Simulation summary

With PBEsol on rescaled r²SCAN geometries, we obtain for a free-standing (100) slab, 1.41 nm thick, of Mo3Si (No. 223) (11 atomic planes, Mo/Si termination top and bottom) an electronic density of states at the Fermi energy, N(EF) of 0.672 states/(eV atom).